Calculated properties

C₂₆H₁₈N₄Ni (space group Cmc2₁), at 1.5 GPa; r2SCAN+rVV10; reciprocal of the direction-averaged inverse hole effective mass 2.882 m0
Mg₂Cd₅Se₇ (space group R3m); DFT (PBEsol); reciprocal of the direction-averaged inverse hole effective mass 0.274 m0
ScOBr (space group Pmmn); HLE17 (remark: doubtful); reciprocal of the direction-averaged inverse hole effective mass 2.104 m0
Zn₃Mg₂Se₅ (space group Imm2), on the lattice of Mg2Zn3S5; DFT (PBEsol); reciprocal of the direction-averaged inverse hole effective mass 0.340 m0
C₆H₁₀F₆N₂Si (space group P2/c), at 8 GPa; r2SCAN+rVV10; reciprocal of the direction-averaged inverse hole effective mass 3.185 m0
C₂I₄O₂Pt₂ (space group C2/c), -0.8% biaxial strain in the (010) plane; rev-vdW-DF2 (remark: doubtful); reciprocal of the direction-averaged inverse hole effective mass 1.946 m0
AlYCl₆ (space group C2), +1% biaxial strain in the (001) plane; HSE06+D3 (remark: doubtful); reciprocal of the direction-averaged inverse hole effective mass 2.129 m0
CO₂ phase I, at 1 GPa; DFT-LDA; reciprocal of the direction-averaged inverse hole effective mass 4.445 m0
Zn₂TlCsP₂ (space group P3̄m1); DFT (PBEsol) (remark: doubtful: the gap is so narrow that the bands may be inverted); reciprocal of the direction-averaged inverse hole effective mass 0.437 m0
IrSbP (space group P2₁/c), -0.8% biaxial strain in the (001) plane; DFT (PBEsol) (remark: doubtful); reciprocal of the direction-averaged inverse hole effective mass 0.427 m0
C₂H₂N₆O₄ (space group P2₁/c), at 2 GPa; EV93 (remark: doubtful); reciprocal of the direction-averaged inverse hole effective mass 5.678 m0
HgSe (space group P3₂21); DFT (PBEsol) (remark: doubtful: two programs disagree under PBEsol); reciprocal of the direction-averaged inverse hole effective mass 4.064 m0 [measured: HgSe (zinc blende, F-43m): hole mass = 0.78 m_e (single value)]
Sn3As4 (space group P-43m), at 3 GPa; PBEsol+D3 (remark: doubtful: the gap is so narrow that the bands may be inverted); reciprocal of the direction-averaged inverse hole effective mass 0.299 m0
Y₂MgO₄ (space group Cmce); DFT (PBEsol) (remark: doubtful); reciprocal of the direction-averaged inverse hole effective mass 1.743 m0
Rb₂GeClBr₅ (space group I4mm), +2.4% biaxial strain in the (001) plane, other dimensions held; PBEsol+D3 (remark: doubtful); reciprocal of the direction-averaged inverse hole effective mass 1.461 m0
ZrSn₂HfSe₈ (space group P3m1); mBEEF; reciprocal of the direction-averaged inverse hole effective mass 0.336 m0